{"compound": "cubic FeAl (iron monoaluminide)", "space_group": "Pm-3m, cubic", "system": "(1 1 0) facet, 8.1 Å thin film", "method": "DFT-PBE", "density of states within about 0.2 eV of the Fermi level [states/eV per atom]": 0.941, "spin polarisation near the Fermi level [%]": -57.37, "largest spin moment on one atom [μB]": 2.101}
{"compound": "B3P2Sb", "space_group": "I-4m2", "method": "GW (G₀W₀@PBE)", "calculated band gap [eV]": 1.0}
{"compound": "tetragonal Ge1 O2 Sn1", "space_group": "P4/nmm, tetragonal", "system": "neutral Ge-on-Sn antisite (GeSn), vs. pure elements, 32 atoms/cell", "method": "DFT-r2SCAN", "remark": "doubtful: it includes the strain energy of another functional's geometry", "formation energy [eV]": 0.6}
{"compound": "orthorhombic SbSI (antimony sulfoiodide)", "space_group": "Pnma, orthorhombic", "system": "Sn dopant on a Sb site (SnSb), 1-in-8 replacement", "method": "PBE+D3(BJ)", "lattice constant a [Å]": 8.444, "lattice constant b [Å]": 4.031, "lattice constant c [Å]": 10.18, "mean distance from the doped site to its 3 nearest neighbours [Å]": 2.667, "change in volume per atom [%]": 0.170}
{"compound": "AlNbO4", "space_group": "P21", "system": "(100) surface, 9.7 Å film", "method": "DFT-r2SCAN", "ionization potential [eV]": 7.8}
{"compound": "(1 1 1)-oriented L12 PdNi3 surface", "system": "6.3 Å thin film", "method": "DFT-PBE", "surface energy [J/m2]": 1.7}
{"compound": "CdHg2Se3", "space_group": "P3m1", "system": "neutral Hg vacancy (site 1 of 2), 24-atom cell", "method": "revPBE", "largest spin moment on one atom [μB]": 0.003}
{"compound": "trigonal B3 Ga1 In2 N3 P3", "space_group": "P31m, trigonal", "system": "neutral P self-interstitial (P_i), periodic cell with 36 atoms", "method": "DFT-PBE", "largest shift of a host atom [Å]": 1.104}
{"compound": "trigonal C2 N1 Ta6", "space_group": "P312, trigonal", "method": "MACE-MPA-0 (machine-learned potential)", "formation energy [eV/atom]": -0.7}
{"compound": "Sb", "system": "(11-20) film, about 11 Å thick, with As for the outermost Sb", "method": "HSEsol", "remark": "doubtful: the k-points may have missed a band edge, or a crossing of bands", "electron affinity [eV]": 4.8}
{"compound": "tetragonal C1 Si3", "space_group": "P-4m2, tetragonal", "system": "neutral C vacancy defect (VC), in the silicon-rich limit, using a cell of 32 atoms", "method": "DFT (LDA)", "remark": "doubtful: it includes the strain energy of another functional's geometry", "formation energy [eV]": 2.0}
{"compound": "monoclinic Ba4 Ge3 Si5", "space_group": "C2, monoclinic", "method": "DFT-PBE", "remark": "doubtful: it includes the strain energy of another functional's geometry", "energy of mixing from BaGe2 and BaSi2 in the I41/amd structure [meV/atom]": 6.394}
{"compound": "(1 0 0)-oriented orthorhombic zinc silicon nitride surface", "space_group": "Pna21, orthorhombic", "system": "7.9 Å thin film", "method": "MACE-MPA-0+D3(BJ) (machine-learned potential)", "surface energy [J/m2]": 2.3}
{"compound": "(10-10)-oriented trigonal Cr1 Ge1 Te2 surface", "space_group": "P-3m1, trigonal", "system": "7.2 Å thin film", "method": "DFT (LDA)", "density of states within about 0.2 eV of the Fermi level [states/eV per atom]": 0.319, "spin polarisation near the Fermi level [%]": 69.51, "largest spin moment on one atom [μB]": 4.072}
{"compound": "alpha-PbO2-type germania", "method": "HSE06@PBE", "calculated smallest direct gap [eV]": 3.754, "observed": "GeO2 (rutile, P42/mnm): band gap = 4.68 eV"}
{"compound": "(11-20)-oriented trigonal S1 Se2 Zn3 surface", "space_group": "P3m1, trigonal", "system": "4.0 Å thin film", "method": "DFT-PBE", "calculated smallest direct gap [eV]": 2.537}
{"compound": "Y2AlGaO6", "space_group": "R3", "method": "DFT-r2SCAN", "elastic constant C33 [GPa]": 144.8, "elastic constant C44 [GPa]": 99.39, "highest zone-centre vibration of the computed cell [cm⁻¹]": 751.9, "Poisson's ratio (Hill average)": 0.256, "longitudinal speed of sound in a polycrystal [km/s]": 6.797, "transverse speed of sound in a polycrystal [km/s]": 3.895}
{"compound": "Mn8Ru4Si3Ge", "space_group": "P-43m", "method": "vdW-DF", "remark": "doubtful", "magnetic moment [μB/atom]": 0.5}
{"compound": "(1 0 0)-oriented tetragonal Co1 Ni2 Si6 surface", "space_group": "I4/mmm, tetragonal", "system": "5.7 Å thin film", "method": "DFT-PBE", "mean distance to the nearest neighbour [Å]": 2.319, "distance between the film's outermost nuclei [Å]": 3.938, "shortest distance between two atoms [Å]": 2.279}
{"compound": "Co1 Mn1 Ni1 Pt1", "system": "slab model of the (110) surface, with a thickness of about 8 Å, orientation given in the ordered crystal's own axes", "method": "DFT-PBEsol", "magnetic moment [μB/atom]": 1.6}
{"compound": "GeHfO4", "space_group": "P21/m", "system": "(010) surface, 5.8 Å film", "method": "DFT-PBEsol", "ionization potential [eV]": 7.7}
{"compound": "monoclinic Br1 Cl5 Li6", "space_group": "P2/m, monoclinic", "method": "PW91", "calculated widest gap near the Fermi level [eV]": 5.707, "calculated gap between filled and empty levels [eV]": 5.707}
{"compound": "(11-20)-oriented rhombohedral Mo1 Na1 O2 surface", "space_group": "R-3m, rhombohedral", "system": "8.5 Å thin film", "method": "PET-OMAD-S (machine-learned potential)", "surface energy [J/m2]": 1.0}
{"compound": "orthorhombic Mo1 Se4 W1", "space_group": "Pmma, orthorhombic", "system": "nanosheet, 1-layer", "method": "HSE06@PBE", "electron affinity [eV]": 3.4}